According to CCSD(T)//ωB97X-D3(BJ), the gas-phase dissociation LiCp → Li + Cp (remark: not checked against measurements) has a BDE(0 K) of 3.69 eV.